We ran DFT-PBE on L12 Ni3Pd and found that its compression modulus is 185 GPa.
We ran PET-OMAD-S (machine-learned potential) on BiSb [R3m] and found that its compression modulus is 40 GPa.
We ran PET-OMAD-S+D3(BJ) (machine-learned potential) on MoSSe [P-3m1, #164] and found that its compression modulus is 76 GPa.
We ran MACE-MPA-0 (machine-learned potential) on Sc2AlN3 [P-3m1, #164] and found that its compression modulus is 214 GPa.
When Pb5Ge7 [P3] is calculated with DFT (LDA), the compression modulus is 50 GPa.
We ran DFT-r2SCAN on iron diarsenide (FeAs2) [Pnnm, #58] and found that its compression modulus is 150 GPa.
When Hg10SSe8Te [Cm] is calculated with Stillinger-Weber (force field), the compression modulus is 52 GPa.
When barium indium niobate (Ba2InNbO6) [Amm2, #38] is calculated with SevenNet-0 (machine-learned potential), the compression modulus is 100 GPa.